Sr$_{3}$SnS$_{4}$ (space group Pmm2, no. 25) by r²SCAN and r²SCAN+rVV10 (remark: signs depend on the cell's orientation) => Pockels coefficient (r51) 73.6 pm/V, Pockels coefficient (r13) 19.4 pm/V, Pockels coefficient (r33) 14.7 pm/V, Pockels coefficient (r42) 0.88 pm/V, Pockels coefficient (r23) 0.38 pm/V
Sb$_{3}$AsTe$_{6}$ (space group P2$_{1}$/m, no. 11), conduction electrons by r²SCAN + spin-orbit coupling (remark: The undoped crystal's own electrons and holes change the coefficient by 10 μV/K or more up to 10¹⁸ per cm³ at 300 K, up to 10¹⁹ at 600 K and up to 10²⁰ at 900 K, and the second set's often at heavier doping and lower temperature too. Those values hang on the gap, and on giving electrons and holes the same relaxation time. r2SCAN usually makes a gap too narrow. HSE06 gives these bands a gap of 0.28 eV) => highest power factor over relaxation time (with a coefficient of at least 100 microvolt per K, 300 K) 3.4 ×10¹⁰ W/(m K² s), highest power factor over relaxation time (with a coefficient of at least 100 microvolt per K, 600 K) 9.1 ×10¹⁰ W/(m K² s)
CrN$_{2}$ (space group P-6m2, no. 187), for T = 300 K by r2SCAN => frequency below which heat is carried (50%) 210 cm-1, frequency below which heat is carried (90%) 374 cm-1
Fe$_{3}$VSe$_{4}$ (space group P-4, no. 81), for T = 600 K by r2SCAN => frequency below which heat is carried (50%) 33 cm-1, frequency below which heat is carried (90%) 74 cm-1
CaLaGa$_{3}$S$_{7}$ (space group P2$_{1}$, no. 4) by r2SCAN (remark: signs depend on the cell's orientation) => Pockels coefficient (r63) 1.58 pm/V, Pockels coefficient (r52) 0.97 pm/V, Pockels coefficient (r32) -0.56 pm/V, Pockels coefficient (r43) -0.56 pm/V, Pockels coefficient (r12) -0.41 pm/V, Pockels coefficient (r22) 0.24 pm/V
Mg2Cd3TeS4 (space group I-4m2) by HSE06 + spin-orbit coupling => undoped conductivity over relaxation time (a, 900 K) 0.00023 ×10¹⁸ per Ω m s, undoped conductivity over relaxation time (c, 900 K) 0.00016 ×10¹⁸ per Ω m s
Ba$_{2}$Mn$_{2}$As$_{2}$O (space group C2/m, no. 12) by r²SCAN and PBEsol+U => electronic permittivity 9.11, ionic permittivity 9.79, refractive index 3.02, birefringence 0.141, reflectance below the gap 0.252, electronic polarisability 28.2 Å³ per formula unit
PtGe$_{2}$ (space group Pnnm, no. 58), for T = 600 K by r2SCAN => cubic forces at classical thermal displacements percent of harmonic 28, four phonon percent of heat carrying phonons scattering 12, tunnelling percent of conductivity 3
ScCu$_{2}$Si$_{2}$ (space group I4/mmm, no. 139), inner-shell 2p electrons of Si atoms, reference: silicon, in space group 227 by r2SCAN => binding energy from the Fermi level 98.78 eV, binding energy shift -0.01 eV, initial state part of the shift 0.30 eV, screening part of the shift -0.31 eV
CaCu$_{3}$Ru$_{4}$O$_{12}$ (space group Im-3, no. 204) by r2SCAN => rms displacement along one axis at 298 K (Ca) 0.092 Å, rms displacement along one axis at 298 K (Cu) 0.062 Å, rms displacement along one axis at 298 K (Ru) 0.050 Å, rms displacement along one axis at 298 K (O) 0.078 Å
AgCrTeO$_{6}$ (space group Cc, no. 9), for T = 600 K by r2SCAN => median free path (heat carriers) 13 nm, median speed (heat carriers) 2.7 km/s, median lifetime (heat carriers) 4.6 ps
SrCuP2O7 (space group P21/c), at 300 K by r2SCAN => median free path (heat carriers) 27 nm, median speed (heat carriers) 3.0 km/s, median lifetime (heat carriers) 6.1 ps
ZrSnO$_{3}$ (space group R-3, no. 148), holes by r²SCAN + spin-orbit coupling => Seebeck coefficient at 900 K (doping 1e+18 per cm³) 575 μV/K, Seebeck coefficient at 900 K (doping 1e+19 per cm³) 378 μV/K, Seebeck coefficient at 900 K (doping 1e+20 per cm³) 191 μV/K, Seebeck coefficient at 900 K (doping 1e+21 per cm³) 57 μV/K
Ba$_{3}$SnO$_{5}$ (space group I4/mcm, no. 140), conduction electrons by HSE06 + spin-orbit coupling => Seebeck coefficient at 600 K (doping 1e+18 per cm³) -480 μV/K, Seebeck coefficient at 600 K (doping 1e+19 per cm³) -285 μV/K, Seebeck coefficient at 600 K (doping 1e+20 per cm³) -116 μV/K
rhombohedral Sb$_{2}$Se$_{3}$ (space group R-3m, no. 166) by r²SCAN+rVV10 => energy above hull 17 meV/atom, cohesive energy 3.01 eV/atom, density 5.87 g/cm³, formation energy with spin-orbit coupling -0.263 eV/atom [measured: Sb2Se3 (Pnma): cohesive energy = 2.82 eV per atom (heats of formation), formation enthalpy = -30.5 kcal/mol (298 K, high-temperature calorimetry); Sb2Se3 (orthorhombic, Pnma): density = 5.89 g/cm³ (single crystal, 293 K)]
langasite-type Ca$_{3}$Ga$_{3}$NbSi$_{2}$O$_{14}$ by r2SCAN => refractive indices for light polarised (across c) 1.803, refractive indices for light polarised (along c) 1.889
CoSO$_{4}$ (space group Pnma, no. 62), for T = 300 K by r²SCAN+U => median free path (heat carriers) 11 nm, median speed (heat carriers) 3.1 km/s, median lifetime (heat carriers) 4.0 ps
SrCu2F8 (space group I422), electrons by r²SCAN + spin-orbit coupling (remark: The electrons are so heavy that they may hop rather than move in bands, which the calculation assumes) => highest power factor over relaxation time (300 K) 8.8 ×10¹⁰ W/(m K² s), highest power factor over relaxation time (600 K) 8.0 ×10¹⁰ W/(m K² s), highest power factor over relaxation time (900 K) 6.3 ×10¹⁰ W/(m K² s)
Al$_{10}$Si$_{2}$O$_{19}$ (space group Pm, no. 6) by r2SCAN (remark: signs depend on the cell's orientation) => piezoelectric stress coefficient (e31) -0.08 C/m², piezoelectric stress coefficient (e32) 0.06 C/m², piezoelectric stress coefficient (e33) -0.39 C/m², piezoelectric stress coefficient (e35) 0.02 C/m²
Ba$_{2}$PdH$_{4}$ (space group Pnma, no. 62), conduction electrons by HSE06 + spin-orbit coupling => Seebeck coefficient at 300 K (doping 1e+18 per cm³) -553 μV/K, Seebeck coefficient at 300 K (doping 1e+19 per cm³) -357 μV/K, Seebeck coefficient at 300 K (doping 1e+20 per cm³) -178 μV/K, Seebeck coefficient at 300 K (doping 1e+21 per cm³) -71 μV/K
Bi$_{3}$O$_{5}$ (space group P-1, no. 2), conduction electrons by HSE06 + spin-orbit coupling => highest power factor over relaxation time (300 K) 17 ×10¹⁰ W/(m K² s), highest power factor over relaxation time (600 K) 33 ×10¹⁰ W/(m K² s), highest power factor over relaxation time (900 K) 40 ×10¹⁰ W/(m K² s)
Ba$_{4}$AsPO (space group Cmcm, no. 63) by r²SCAN+rVV10 => bulk modulus 45 GPa
AgCrOF$_{4}$ (space group P-1, no. 2), for T = 300 K by r²SCAN+U (remark: metallic, and in good metals electrons carry most of the heat; the lattice part leaves out scattering by electrons, so may be too high) => lattice thermal conductivity within one 100 nm grain (a) 3.9 W/(m K), lattice thermal conductivity within one 100 nm grain (b) 2.0 W/(m K), lattice thermal conductivity within one 100 nm grain (c) 3.0 W/(m K)
Nd$_{2}$O$_{2}$Te (space group I4/mmm, no. 139) by r2SCAN (remark: without LO-TO splitting) => highest zone-center phonon frequency 479 cm⁻¹
ScTiSbO$_{6}$ (space group P-31c, no. 163) by r2SCAN => rms displacement along one axis at 298 K (Sc) 0.070 Å, rms displacement along one axis at 298 K (Ti) 0.069 Å, rms displacement along one axis at 298 K (Sb) 0.058 Å, rms displacement along one axis at 298 K (O) 0.072 Å
beta-BBO (BaB$_{2}$O$_{4}$) by r2SCAN => vibrational free energy (50 K) 104 meV/atom, vibrational free energy (100 K) 102 meV/atom, vibrational free energy (200 K) 91 meV/atom, vibrational free energy (298 K) 75 meV/atom, vibrational free energy (600 K) -5 meV/atom, vibrational free energy (1000 K) -160 meV/atom
C40 TaSi$_{2}$ by PBEsol + spin-orbit coupling => resistivity rise at 300 K 0.40 % per K, resistivity at 77 K 3.7 μΩ cm, resistivity of 8nm wire along best of three axes at 300 K 36 μΩ cm, current weighted mean free path at 300 K 7.7 nm, Drude lifetime at 300 K 12 fs, electronic thermal conductivity by Wiedemann Franz at 300 K 22 W/(m K)
Mg3Ti2O7 (space group Cmc21) by r2SCAN => largest shear thickness coupling k2 28.5 %, largest clamped film e31f 3.77 C/m², largest harvesting figure 27.3 GPa
K$_{2}$TiO$_{3}$ (space group Cmcm, no. 63), conduction electrons by HSE06 + spin-orbit coupling => Seebeck coefficient at 900 K (doping 1e+18 per cm³) -741 μV/K, Seebeck coefficient at 900 K (doping 1e+19 per cm³) -543 μV/K, Seebeck coefficient at 900 K (doping 1e+20 per cm³) -346 μV/K, Seebeck coefficient at 900 K (doping 1e+21 per cm³) -158 μV/K
Gd$_{2}$CF$_{2}$ (space group P-3m1, no. 164), for T = 600 K by r2SCAN => lattice thermal conductivity 2.9 W/(m K), isotopically pure lattice thermal conductivity 2.9 W/(m K), lattice thermal conductivity in 100 nm grains 2.4 W/(m K), lattice thermal diffusivity 1.1 mm²/s, isochoric heat capacity 2.59 MJ/(m³ K), heat capacity weighted anharmonic linewidth percent of frequency 6.3
GaRhO$_{3}$ (space group R-3, no. 148), for T = 300 K by r2SCAN => lattice thermal conductivity within one 100 nm grain (a) 10 W/(m K), lattice thermal conductivity within one 100 nm grain (b) 10 W/(m K), lattice thermal conductivity within one 100 nm grain (c) 8.9 W/(m K)
CuInSnS4 (space group Imma) by r2SCAN => static dielectric constant 14.1